formula & symmetry & theory & electronic density of states near the Fermi level (within about 0.4 eV) [states/eV per atom] \\
\hline
SnGe5Si2 & R3m & TPSS & 0.075 \\